Q: What does r2SCAN meta-GGA give for MgCd$_2$Zn$_3$S$_6$ (10$\bar{1}$0) [P31m] (11.7 Å film)?
A: The electron affinity is 3.66 eV.

Q: What does optB86b-vdW give for AgBGeO$_4$ (100) [I$\bar{4}$] (9.7 Å film)?
A: The electron affinity is 4.01 eV.

Q: What does AM05 give for an ordered Rb₀.₅K₀.₅SbS₂(100) slab [C2, #5] (11.4 Å thin film)?
A: The electron affinity is 2.76 eV.

Q: What does DFT-LDA give for the (010) surface of Pb3SnSe2Te2 [Cm] (8.8 Å film)?
A: The electron affinity is 4.02 eV.

Task: estimate the r2SCAN meta-GGA result for the (001) surface of CsO4Br [I41/amd] (14.8 Å film).
Answer: electron affinity 3.35 eV

Q: What does r2SCAN+D3(BJ) give for a sheet of TeSe$_2$ [C2/m] (1 layer)?
A: The electron affinity is 3.79 eV.

Q: What does sX-LDA give for Mg$_2$Cd$_2$S$_3$Te (11$\bar{2}$0) [P3m1] (6.3 Å film)?
A: The electron affinity is 3.69 eV.

Q: What does DFT (PBEsol) give for Al$_2$BP$_2$As (11$\bar{2}$0) [P3m1] (7.4 Å film)?
A: The electron affinity is 4.54 eV.

Q: What does MS-B86bl give for Na$_4$TlI$_5$ (010) [Immm] (13.2 Å film)?
A: The electron affinity is 1.86 eV.

Task: estimate the DFT-LDA result for the (001) surface of Ca2CdO3 [Immm] (5.0 Å film).
Answer: electron affinity 1.95 eV

Q: What does r2SCAN+D3(BJ) give for the (110) surface plane of RuNaRb₂F₆ [Fm-3m] (9.0 Å thin film)?
A: The electron affinity is 4.04 eV.

Task: estimate the PBEsol+D3 result for a sheet of GeP [R3m] (1 layer).
Answer: electron affinity 4.40 eV

Task: estimate the MS0 result for Ag$_3$AsS$_4$ (100) [Pmn2$_1$] (11.6 Å film).
Answer: electron affinity 4.28 eV

Q: What does HSE06 hybrid DFT give for Y$_2$Te$_3$ (100) [Fddd] (8.6 Å film)?
A: The electron affinity is 3.88 eV.

Task: estimate the DFT (PBEsol) result for PbClI (100) [P4/nmm] (9.5 Å film).
Answer: electron affinity 3.94 eV

Task: estimate the rSCAN result for a sheet of ordered MoSe$_{0.5}$Te$_{1.5}$ [Cm] (1 layer) (remark: doubtful).
Answer: electron affinity 4.12 eV